At the r²SCAN level, a substitutionally disordered alloy of Sc₁.₇₉₂Y₀.₂₀₈O₃ (space group #206) shows a heat of formation of -3.85 eV per atom.
At the HSE level, a substitutionally disordered alloy of NiFeGeO₄ (space group #227) shows a computed bandgap of 1.93 eV.
According to r²SCAN+rVV10 with HSE06 band edges, fluorine incorporated on the selenium sublattice in Mg₂P₂Se₆ (space group #148) (at the allowed chemical potentials that minimize its formation energy) has an energy of defect formation with the Fermi level at the gap centre of 1.01 eV.
At the r²SCAN level, an O₃PbZr(100) slab (space group #38) (terminated by a half-occupied layer of PbO, with ZrO₂ beneath, from the bulk band edges) shows an EA of 2.74 eV.
At the r²SCAN level, a CsCl-type SSr(111) slab (terminated by a half-occupied layer of Sr, with S beneath) shows an isotropic part of the surface stress tensor (positive for tension) of 0.6 N/m.
At the r²SCAN with HSE06 band edges level, Tb vacancy in TbBi2O4Br (space group P4/mmm) (remark: further charges may be stable; 4f levels left out) shows an ε(+1/-2) − E_v of 0.60 eV, an E_c − ε(+1/-2) of 1.67 eV, an ε(-2/-3) − E_v of 0.94 eV and an E_c − ε(-2/-3) of 1.34 eV.
At the r²SCAN with HSE06 band edges level, interstitial arsenic in As₄BaMg₅ (space group #164) (at the allowed chemical potentials that minimize its formation energy) (remark: further charges may be stable) shows a ΔE_f(q = +1) with the Fermi energy at the VBM of 0.96 eV, a ΔE_f(q = 0) with the Fermi energy at the VBM of 1.77 eV and a ΔE_f(q = -1) with the Fermi energy at the VBM of 2.40 eV.
According to HSE, a CaSnSr₂Te₄(101̄) slab (space group #10) (SrSnTe₂-terminated, with SrCaTe₂ beneath, from the bulk band edges) has an ionisation energy of 4.94 eV.